ωB97M-V//ωB97X-D3(BJ) gives gaseous NbF (name: niobium monofluoride) (remark: a ground state's spin is unsure) a Nb 5s weight in the excess-electron MO of the relaxed anion of 88 %, a weight of the relaxed anion's excess-electron orbital outside the span of the occupied free-atom shells of 8 % and an rms radius of the anion orbital holding the extra electron after geometry relaxation of 2.7 Å. DFT-r2SCAN predicts that an interstitial Zn atom in tetragonal moly disilicide (MoSi2) in I4/mmm (remark: not checked against measurements; may not be converged with the cell's size) has an E_sol(Zn) vs. bulk Zn of 4.66 eV. B2GP-PLYP-D3(BJ)//ωB97X-D3(BJ) gives gaseous BaMe (name: methylbarium) (remark: not checked against measurements) a vertical IE of 4.68 eV, an IE_ad of 4.67 eV, an E(neutral) − E(anion) with both at the neutral equilibrium geometry of 0.71 eV, an adiabatic electron affinity of 0.74 eV and an anion vertical detachment energy of 0.73 eV. PBEsol on r²SCAN geometries predicts that amorphous Pd80Si20 with one Pd atom replaced by W (unweighted average over sites) (remark: the same calculation in r2SCAN missed its lab check; a learned potential made the glass; only 2 sites gave a value; sites were chosen for an easy hop of the host's atom) has an activation energy offset from palladium self-diffusion by vacancy hopping (migration energy difference minus vacancy binding energy) of 0.60 eV. LAK on r²SCAN geometries gives a Ga atom (bonded to 4 O; 2.43 Å from the defect) at an O vacancy (charge +2; the missing O was bonded to 1 In, 1 Ga and 1 Zn; nearest metals In at 2.2 Å, Ga at 2.4 Å, Zn at 2.7 Å, Zn at 2.8 Å and In at 3.2 Å) in amorphous InGaZnO4 (remark: such values missed their lab check; a learned potential made the glass) a ⁷¹Ga quadrupolar coupling constant C_Q of -20.7 MHz. rev-vdW-DF2 gives CH3CH2I(ads) → C2H5(ads) + I(ads) on the Ru(0001) surface (remark: further bonds break past the saddle) a C–I distance in the transition state, breaking bond of 2.59 Å, a magnitude of the TS imaginary frequency with the slab atoms held fixed of 97 cm-1, a net Bader charge of the adsorbate at the transition state of 0.01 e and a ZPE(TS) − ZPE(reactant state) of -0.09 eV. rev-vdW-DF2 predicts that a pseudomorphic Pb film on Mo(100) (remark: the same calculation in r2SCAN+rVV10 missed its lab check on wetting; a layer relaxed to another structure in this method) has an energy per atom to add ML 3, referenced to strain-free bulk metal of 0.22 eV. DFT-r2SCAN predicts that the 11 O atoms (those within 4 Å of the defect) at an O vacancy holding one H (charge +1; as H on metal; the missing O was bonded to 2 In and 2 Zn; nearest metals Zn at 1.8 Å, In at 2.1 Å, In at 2.3 Å, Zn at 2.5 Å and In at 3.1 Å) in amorphous phase of In-Ga-Zn-O with 1:1:2 cation stoichiometry (remark: not checked against measurements; a learned potential made the glass; without the cell's charged background, about 0.2 eV higher per unit of positive charge) has an average O 1s XPS binding-energy shift (initial-state approximation, referenced to the same atoms without the defect) of 0.08 eV. DD-r²SCAN gives interstitial F next to interstitial H in monoclinic HfO2 in P21/c (net spin 0 μB at charge 0 and 1 μB at charge -1) (remark: one charge is never the lowest (negative U); such values missed their lab check) a vertical absorption energy for exciting an electron from the defect at charge -1 to the conduction band of 1.56 eV. rev-vdW-DF2 gives single Ir atom on freestanding 1H-TaS2 monolayer with an S divacancy formed by removing the top and bottom S atoms of one column (at the transition state for crossing the sheet) a distance of the atom from the monolayer mid-plane of 0.00 Å, a Bader partial charge of iridium of -0.97 e, a Hirshfeld spin population of Ir, N↑ − N↓ of 0.00 Bohr magnetons, a total magnetic moment of 0 Bohr magnetons, a shortest iridium–tantalum distance of 2.39 Å and a deformation energy of the sheet of 0.99 eV. PBEsol ΔSCF on HSE06 geometries predicts that an O atom (bonded to 2 Si at 1.64 to 1.66 Å with an angle of 137°; 2.9 Å from the defect's centre; 1.2 Å into the amorphous SiO2 from the interface) at a regular Si-Si bond with added NH (charge 0; 1.4 Å into the Si from the interface) in a stack of SiO2/Si(001) (model 2) (remark: atoms' shifts narrowly missed their lab check; one small model of the interface) has a ΔE_B(O 1s) referenced to the average line position inside the a-SiO2 layer without the defect of -0.35 eV, an O 1s initial-state shift with respect to the average binding energy in the interior of the amorphous SiO2 without the defect of 0.39 eV and an O 1s binding energy shift arising from final-state effects, relative to the average line inside the amorphous SiO2 in the absence of the defect of -0.74 eV. transition-state theory on RPBE//r²SCAN+rVV10 gives the etch step (*Ge)3Ge(OH) + HF(g) → (*Ge)2GeF(OH) + *GeH (HF breaking the Ge-Ge back bond) on Ge(111) surface with each topmost Ge atom bonded to one H atom (1.25 nm² supercell) (remark: r2SCAN+rVV10 missed its lab check on barriers) a log₁₀ of the surface reaction rate constant k (s⁻¹) from the adsorbed state at 25 °C of -22.7 and a log₁₀ of the surface reaction rate constant k (s⁻¹) from the adsorbed state at 250 °C of -7.5. scalar-relativistic r²SCAN predicts that a neutral Se atom interacting with a neutral Cd atom in vacuum (lowest electronic state found, interaction energy divided by the bare nuclear Coulomb repulsion) (remark: not checked against measurements) has a screening function χ at an internuclear separation of 0.3 Å of 0.126, a screening function χ at an internuclear separation of 0.35 Å of 0.0993, a screening function χ at an internuclear separation of 0.4 Å of 0.0803, a screening function χ at an internuclear separation of 0.45 Å of 0.0640, a screening function χ at an internuclear separation of 0.5 Å of 0.0508 and a screening function χ at an internuclear separation of 0.6 Å of 0.0337. PBE0-D3(BJ) gives the gas-phase reaction WO2I2 + SiH4 → WO2HI + SiH3I a magnitude of the imaginary frequency at the transition state of 273 cm-1, a d(Si-H) of the breaking bond in the transition state of 1.705 Å, a d(W-I) of the breaking bond in the transition state of 2.844 Å, an internuclear distance of the partially formed W-H bond in the activated complex of 1.799 Å and an internuclear distance of the partially formed I-Si bond in the activated complex of 2.806 Å. RPBE on r²SCAN geometries predicts that the recoil ejection of H from the surface of amorphous SiO2 with 4.1 Si-CH3 per nm² (1.45 nm² slab at 0 K, outermost H launched along the outward normal, 1 bond to substrate C) (remark: not checked against measurements; a learned potential made the glass) has an E_removal (neutral H to infinite separation, unrelaxed) of 4.76 eV. r²SCAN with HSE06 band edges predicts that an interstitial Ru atom in ferroelectric orthorhombic zirconium(IV) oxide (best-case growth conditions for incorporation, μ_Ru = 0 eV with the elemental standard state as zero) (remark: a lower state may be missing; an unsure finite-size correction; not checked against measurements) has a formation energy E_f of the defect with charge +4 for a Fermi level at the top of the valence band of -4.43 eV. scalar-relativistic r²SCAN gives a neutral Te atom interacting with a neutral I atom in vacuum (lowest-lying state found, taken as positive with the positive pole at I) a μ at 2.4 Å separation of 0.34 D. r²SCAN+rVV10//rev-vdW-DF2 predicts that MoZn7 in Fm-3m (remark: not checked against measurements) has a temperature-dependent free energy of formation evaluated at 200 °C in the harmonic approximation of 0.000 eV per atom, a temperature-dependent free energy of formation evaluated at 300 °C in the harmonic approximation of 0.003 eV per atom and a temperature-dependent free energy of formation evaluated at 400 °C in the harmonic approximation of 0.006 eV per atom. rev-vdW-DF2//r²SCAN+rVV10 gives the reaction Zr(HCOO)2* + HCOOH(g) → Zr(HCOO)3* + H* (on O) at a top Zr atom (originally bonded to 6 O) on bare monoclinic ZrO2(-111) (1.33 nm² cell) (remark: not checked against measurements; a state may be metastable) a reaction energy for uptake of the ligand of -1.48 eV. rev-vdW-DF2 gives c-[CCHCHCHCH]* + O* → c-[CCCHCHCH]* + OH* on Rh(211) (remark: this method missed its lab check) an activation energy E_a (reference: reactants adsorbed separately) of 1.50 eV. rev-vdW-DF2 gives solid Al(C3H9As)Br3 (C3H9As has SMILES C[As](C)C) (P21/m molecular solid, 2 f.u. in each primitive cell, hypothetical packing borrowed from the analogous gallium compound) (remark: this method missed its lab check on differences between like compounds; melting and decomposition are ignored; this method overstates metal-organics' vapor pressures, on average over tenfold; this functional's sublimation energies depend on the pseudopotentials) a vapour pressure at 25 °C expressed as log₁₀(p/Pa) of -2.3, a vapour pressure at 75 °C expressed as log₁₀(p/Pa) of 0.3, a vapour pressure at 125 °C expressed as log₁₀(p/Pa) of 2.2, a vapour pressure at 175 °C expressed as log₁₀(p/Pa) of 3.7 and a T_sub at a vapor pressure of 1 Torr of 396 K. DFT-HSE06 predicts that polar orthorhombic (Pca21) ZrO2 with Al on 3.12% of the cation sites, Ga on 3.12% of the cation sites and compensating vacancies on 1.56% of the O sites (stress-free, one quasi-random Zr30AlGaO63 cell) (remark: not checked against measurements) has a B_VRH of 192 GPa and a shear modulus (Voigt–Reuss–Hill average) of 86 GPa. rev-vdW-DF2//r²SCAN+rVV10 predicts that Cl2 adsorbed on bare rutile TiO2(110) (coverage 0.87 per nm², intact) (remark: not checked against measurements; depends on the slab's thickness) has an E_slab+ads − E_slab − E_ads,free of -0.46 eV. LAK ΔSCF on r²SCAN geometries predicts that an O atom (of a hydroxyl; neighbours In at 2.27 Å (which has 6 O), In at 2.33 Å (6 O); H at 0.978 Å; 0.98 Å from the defect) at interstitial H (charge +1; as a hydroxyl; nearest metals In at 2.6 Å, In at 2.8 Å, In at 2.9 Å, In at 3.2 Å and In at 3.3 Å) in amorphous In2O3 (remark: a learned potential made the glass; without the cell's charged background, about 0.2 eV higher per unit of positive charge) has an oxygen 1s core-level binding energy minus its mean value in the film without defects of 1.67 eV.